DFT results

compound & space group & case & functional & remark & exfoliation energy per unit area (HSE06+TS-vdW) [meV/Å²] \\
\hline
SbPO₄ & P2₁/m & scheme: MBD-FI, parts: layers & HSE06+TS (on r2SCAN+rVV10's structures) & - & 27.1 \\
Ta₅Se₂ & I4/mmm & scheme: MBD-FI, parts: layers & HSE06+TS (on r2SCAN+rVV10's structures) & - & 73.3 \\
Al₂CS & P3̄m1 & scheme: MBD-FI, parts: layers & HSE06+TS (on r2SCAN+rVV10's structures) & - & 29.6 \\
matlockite-type PbIF & - & scheme: MBD-FI, parts: layers & HSE06+TS (on r2SCAN+rVV10's structures) & - & 15.0 \\
Pb₂HgO₂I₂ & C2/m & scheme: MBD-FI, parts: layers & HSE06+TS (on r2SCAN+rVV10's structures) & - & 21.1 \\
ZrSBr & Pmmn & scheme: MBD-FI, parts: layers & HSE06+TS (on r2SCAN+rVV10's structures) & - & 24.1 \\
GeSb₂Te₄ & R3m & scheme: MBD-FI, parts: layers & HSE06+TS (on r2SCAN+rVV10's structures) & - & 19.0 \\
monoclinic GaTe & C2/m & scheme: MBD-FI, parts: layers & HSE06+TS & - & 17.4 \\
Au₃F₈ & P2₁/c & scheme: MBD-FI, parts: layers & HSE06+TS (on r2SCAN+rVV10's structures) & - & 15.0 \\
1T-VSe₂ & - & scheme: MBD-FI, parts: layers & HSE06+TS (on r2SCAN+rVV10's structures) & - & 31.1 \\
AgAuCl₄ & C2/c & scheme: MBD-FI, parts: layers & HSE06+TS (on r2SCAN+D4's structures) & - & 10.8 \\
CrSiTe₃ & R3̄ & scheme: MBD-FI, parts: layers & HSE06+TS (on r2SCAN+rVV10's structures) & - & 20.33 \\
4H-NbSe2 & P-6m2 & scheme: MBD-FI, parts: layers & HSE06+TS (on r2SCAN+rVV10's structures) & - & 32.3 \\
YTe3 & Cmcm & scheme: MBD-FI, parts: layers & HSE06+TS (on r2SCAN+rVV10's structures) & - & 28.21 \\
CrO(PO₄) & P4/n & scheme: MBD-FI, parts: layers & HSE06+TS (on r2SCAN+rVV10's structures) & - & 26.63 \\
Li₂ReBr₆ & C2/m & scheme: MBD-FI, parts: layers & HSE06+TS (on r2SCAN+rVV10's structures) & unreliable with an alkali metal & 17.3 \\
CrHfTe₄ & P2/m & scheme: MBD-FI, parts: layers & HSE06+TS (on r2SCAN+rVV10's structures) & - & 24.05 \\
CrTiTe₄ & C2/m & scheme: MBD-FI, parts: layers & HSE06+TS (on r2SCAN+rVV10's structures) & - & 25.41 \\
InSiS₃ & P3̄1m & scheme: MBD-FI, parts: layers & HSE06+TS (on r2SCAN+rVV10's structures, with its gain from restacking) & - & 19.8 \\
beta-GaS & P63/mmc & scheme: MBD-FI, parts: layers & HSE06+TS (on r2SCAN+rVV10's structures, with its gain from restacking) & - & 22.4 \\
ZrSI & Pmmn & scheme: MBD-FI, parts: layers & HSE06+TS (on r2SCAN+rVV10's structures) & - & 22.2 \\
Li₄OI₂ & I4/mmm & scheme: MBD-FI, parts: layers & HSE06+TS (on r2SCAN+D4's structures) & unreliable with an alkali metal & 66.2 \\
1T-CrTe₂ & - & scheme: MBD-FI, parts: layers & HSE06+TS (on r2SCAN+rVV10's structures) & - & 29.3 \\
TaTe₃ & Cmcm & scheme: MBD-FI, parts: layers & HSE06+TS (on r2SCAN+D4's structures) & - & 32.33 \\
TiTe₅ & Cmcm & scheme: MBD-FI, parts: layers & HSE06+TS (on r2SCAN+rVV10's structures) & - & 19.1 \\
CdI2-type HfTe₂ & - & scheme: MBD-FI, parts: layers & HSE06+TS (on r2SCAN+D4's structures) & - & 23.9 \\
Li2TeO3 & C2/c & scheme: MBD-FI, parts: layers & HSE06+TS (on r2SCAN+D4's structures) & unreliable with an alkali metal & 52.3 \\
rhombohedral CrCl3 & R-3 & scheme: MBD-FI, parts: layers & HSE06+TS (on r2SCAN+U+rVV10's structures) & - & 12.84 \\
Cr₂Ta₂O₁₁ & R3̄m & scheme: MBD-FI, parts: layers & HSE06+TS (on r2SCAN+U+rVV10's structures) & - & 28.0 \\
ScIn2Se4 & R-3m & scheme: MBD-FI, parts: layers & HSE06+TS & - & 21.0 \\
InSbSe & Pm & scheme: MBD-FI, parts: layers & HSE06+TS (on r2SCAN+rVV10's structures) & - & 17.1 \\
rhombohedral Bi₂Te₃ & R3̄m & scheme: MBD-FI, parts: layers & HSE06+TS & - & 15.6 \\